polar orthorhombic HfO<sub>2</sub> (Pca2<sub>1</sub>, No. 29), complex formed by a vacant O site and Si on the Hf site, charge +1, spin 1/2, on the O site with 4 Hf at a mean 2.18 Å, about C1 symmetry, nucleus: O with 4 Hf at 2.12 to 2.23 Å, 2.21 Å from the atom with the most spin
functional: HSE06 hybrid DFT
remark: the electron may be partly the host's own
principal ¹⁷O hyperfine value (smallest in size): -9.45 MHz
principal ¹⁷O hyperfine value (middle in size): -9.61 MHz
principal ¹⁷O hyperfine value (largest in size): -21.3 MHz
core-polarization part of the isotropic ¹⁷O hyperfine coupling: 2.17 MHz

β-Ga2O3 (C2/m), In on Ga's site next to a vacancy of O, charge +1, spin 1/2, on the Ga site with 4 O at a mean 1.84 Å and the O site with 3 Ga at a mean 1.91 Å, about Cs symmetry, nucleus: O with 4 Ga at 1.92 to 2.08 Å, 3.99 Å from the atom with the most spin
functional: HSE06 hybrid DFT
remark: this charge is never the stable one
principal ¹⁷O hyperfine value (smallest in size): -18.5 MHz
principal ¹⁷O hyperfine value (middle in size): -18.9 MHz
principal ¹⁷O hyperfine value (largest in size): -28.3 MHz
core-polarization part of the isotropic ¹⁷O hyperfine coupling: 2.02 MHz

HfO<sub>4</sub>Si (I4<sub>1</sub>/amd, No. 141), complex formed by Ti on the Hf site and P on the Si site, charge -3, spin 1, about C1 symmetry, nucleus: O with 1 Si at 1.60 Å, 1 Ti at 2.10 Å and 1 Hf at 2.13 Å, 2.1 Å from the atom with the most spin
functional: HSE06 hybrid DFT
principal ¹⁷O hyperfine value (smallest in size): 4.93 MHz
principal ¹⁷O hyperfine value (middle in size): 5.37 MHz
principal ¹⁷O hyperfine value (largest in size): 5.58 MHz
core-polarization part of the isotropic ¹⁷O hyperfine coupling: 0.24 MHz

monoclinic O<sub>2</sub>Zr (P2<sub>1</sub>/c, No. 14), complex formed by Ta on the Zr site and Ca on the Zr site, charge -2, spin 1/2, about C1 symmetry, nucleus: O with 3 Zr at 2.10 to 2.31 Å and 1 Ta at 2.24 Å, 2.24 Å from the atom with the most spin
functional: HSE06 hybrid DFT
principal ¹⁷O hyperfine value (smallest in size): 2.78 MHz
principal ¹⁷O hyperfine value (middle in size): 4.76 MHz
principal ¹⁷O hyperfine value (largest in size): -7.45 MHz
core-polarization part of the isotropic ¹⁷O hyperfine coupling: 1.41 MHz

alpha-Al<sub>2</sub>O<sub>3</sub> (R-3c, No. 167), complex formed by Zn on the Al site and N on the O site, charge +1, spin 1/2, about C1 symmetry, nucleus: O with 3 Al at 1.83 to 1.94 Å and 1 Zn at 2.01 Å, 2.99 Å from the atom with the most spin
functional: HSE06 hybrid DFT
remark: this charge is never the stable one
principal ¹⁷O hyperfine value (smallest in size): -3.84 MHz
principal ¹⁷O hyperfine value (middle in size): -3.92 MHz
principal ¹⁷O hyperfine value (largest in size): -17.9 MHz
core-polarization part of the isotropic ¹⁷O hyperfine coupling: 3.58 MHz

MgO (Fm-3m), Cd on Mg's site, charge +1, spin 1/2, about D2h symmetry, nucleus: O with 6 Mg at 2.09 to 2.12 Å, 2.94 Å from the atom with the most spin, mean of 4 alike
functional: HSE06 hybrid DFT
principal ¹⁷O hyperfine value (smallest in size): 1.05 MHz
principal ¹⁷O hyperfine value (middle in size): 1.05 MHz
principal ¹⁷O hyperfine value (largest in size): -4.02 MHz
core-polarization part of the isotropic ¹⁷O hyperfine coupling: 1.34 MHz

argutite (GeO<sub>2</sub>), Rh on the Ge site, charge 0, spin 1/2, about D2h symmetry, nucleus: O with 3 Ge at 1.87 to 1.92 Å, 3.46 Å from the atom with the most spin, mean of 4 alike
functional: HSE06 hybrid DFT
principal ¹⁷O hyperfine value (smallest in size): 0.54 MHz
principal ¹⁷O hyperfine value (middle in size): 0.77 MHz
principal ¹⁷O hyperfine value (largest in size): 1.47 MHz
core-polarization part of the isotropic ¹⁷O hyperfine coupling: 0.16 MHz

OZn, complex formed by Si on the Zn site and Cu on the Zn site, charge +2, spin 1/2, about C1 symmetry, nucleus: O with 1 Cu at 1.89 Å and 3 Zn at 1.95 to 2.03 Å, 1.89 Å from the atom with the most spin
functional: HSE06 hybrid DFT
principal ¹⁷O hyperfine value (smallest in size): -2.33 MHz
principal ¹⁷O hyperfine value (middle in size): -2.96 MHz
principal ¹⁷O hyperfine value (largest in size): -35.4 MHz
core-polarization part of the isotropic ¹⁷O hyperfine coupling: 8.56 MHz